With DFT-r2SCAN, we obtain for a magnesium-for-boron substitution (MgB) in zinc-blende boron phosphide (in the q = -1 charge state) a distance from Mg to P (the 4 nearest P) of 2.27 Å and a stretching force constant between Mg and P (the 4 nearest P) of 12.2 eV/Å². With detailed balance with unit sticking on optB88-vdW//rev-vdW-DF2, we obtain for Ni(tmeda)Cl2 adsorbed on Ni/Si-terminated NiSi(010) (axes b < a < c) (tmeda: tetramethylethylenediamine) (remark: the same calculation in rev-vdW-DF2 missed its lab check on binding energies; some starts fell apart, so it may be short-lived) a log10 of the desorption rate constant in s⁻¹ (200 °C) of -14.0, a log10 of the desorption rate constant in s⁻¹ (300 °C) of -8.5 and a log10 of the desorption rate constant in s⁻¹ (400 °C) of -4.7. With DD-r²SCAN, we obtain for a zinc interstitial (Zn_i) in zinc-blende SiGe (F-43m) (atomically ordered alloy, net magnetization 0 μB/cell (q = +2), 1 μB/cell (q = +1)) (remark: such values missed their lab check) an emission width at 0 K (electron capture at charge +2) of 0.05 eV and an emission width at 0 K (hole capture at charge +1) of 0.05 eV. Calculations on the surface reaction CH3N(CH)CH2_ads → CH3NCH_ads + CH2_ads over Cu(111) with harmonic transition-state theory on rev-vdW-DF2 (remark: this method missed its lab check on barriers) yield a log10 of the forward rate constant in s⁻¹ (200 °C) of -0.2, a log10 of the forward rate constant in s⁻¹ (300 °C) of 2.1, a log10 of the forward rate constant in s⁻¹ (400 °C) of 3.8 and a log10 of the backward rate constant in s⁻¹ (300 °C, per site at unit coverages) of 4.9. With a collision-limit estimate on PBE0-D3(BJ), we obtain for the gas-phase reaction BCl2(NHtBu) → BCl2 + NHtBu (remark: not checked against measurements) a log10 of an upper bound on the high-pressure rate constant in s⁻¹ (200 °C) of -37.8, a log10 of an upper bound on the high-pressure rate constant in s⁻¹ (300 °C) of -27.7 and a log10 of an upper bound on the high-pressure rate constant in s⁻¹ (400 °C) of -20.5. With HSE06 on r²SCAN geometries, we obtain for interstitial H (charge 0; as unbonded H; nearest metals Ga at 2.6 Å, Ga at 2.9 Å, Ga at 2.9 Å, Ga at 2.9 Å and Ga at 3.0 Å) in amorphous Ga2O3 (remark: not checked against measurements; a learned potential made the glass; the structure isn't a minimum in HSE06; this form is never the stable one in HSE06) a standard deviation of the whole ESR pattern from In, Ga and H hyperfine splittings of 24.9 mT, a standard deviation of the whole ESR pattern from In, Ga and H hyperfine splittings (without the nucleus that adds most) of 1.9 mT and a participation ratio of the spin (as a share of a cell of about 180 atoms) of 0.011. Calculations on F on O's site next to a vacancy of O in alpha-quartz SiO2 (P3221) (charge -1) with DFT-r2SCAN yield a Bader charge of Si (one atom 1.4 Å from the defect's centre) of 2.89 e, a Bader charge of Si (one atom 1.7 Å from the defect's centre) of 2.05 e, a Bader charge of O (one atom 1.9 Å from the defect's centre) of -1.61 e, a Bader charge of O (one atom 2.1 Å from the defect's centre) of -1.62 e, a Bader charge of O (one atom 2.3 Å from the defect's centre) of -1.61 e and a Bader charge of O (one atom 2.8 Å from the defect's centre) of -1.62 e. Calculations on P21/c Hf0.5Zr0.5O2 with 6.25% of the cations replaced by Gd, charge-balanced by O vacancies at 1.56% site concentration (epitaxially strained to the (001) plane of the polar phase at -1% biaxial strain, in its own lowest-energy orientation, single Hf15Zr15Gd2O63 SQS) with r²SCAN+rVV10 yield an effective coordination number of O of 3.4 and a mean bond length of O of 2.126 Å. Calculations on (cyclopentadienyl)tris(dimethylamido)hafnium adsorbed on a full inhibitor layer of trimethoxy(propyl)silane (bound by Si(nPr)(OMe)3 → SiC6H15O3* + ½ H2; 1.9 per nm²) on bare ruthenium(0001) (1.57 nm² surface unit cell) with transition-state theory on optB88-vdW//r²SCAN+rVV10 (remark: not checked against measurements; with estimated vibrations) yield a Arrhenius activation energy of molecular desorption (250 °C) of 0.86 eV, a log10 of the rate constant of molecular desorption in s⁻¹ (150 °C) of 8.8, a log10 of the rate constant of molecular desorption in s⁻¹ (250 °C) of 10.8 and a log10 of the rate constant of molecular desorption in s⁻¹ (350 °C) of 12.1. With scalar-relativistic Hartree-Fock, we obtain for a neutral Nb atom interacting with a neutral Cd atom in vacuum (lowest-energy state found, separate α and β spatial orbitals) (remark: unlike r2SCAN's) a net number of unpaired spins (1.1 Å apart) of 5 and a net number of unpaired spins (1.2 Å apart) of 5. With RPBE ΔSCF on r²SCAN+rVV10 geometries, we obtain for an F atom (in F5W; bonded to W, and to Mo of the surface; one of 2 alike) of the adsorbed product of the step WF6 → WF5* + F* on Mo(110), with half a layer of O in threefold hollows (2×1) (coverage 0.89 per nm²) (remark: its lab check passed, but had no case like this; the product may have lower forms) a core-level F 1s binding energy (from the Fermi level, calibrated to one measured line) of 684.32 eV. With a collision-limit estimate on ωB97M-V//PBE0-D3(BJ), we obtain for the gas-phase reaction Ti(MeCp)(OEt)3 → Ti(MeCp)(OEt)2 + OEt (remark: not checked against measurements; unsure, as CCSD(T) disagrees) a log10 of an upper bound on the high-pressure rate constant in s⁻¹ (200 °C) of -16.6, a log10 of an upper bound on the high-pressure rate constant in s⁻¹ (300 °C) of -10.0 and a log10 of an upper bound on the high-pressure rate constant in s⁻¹ (400 °C) of -5.4.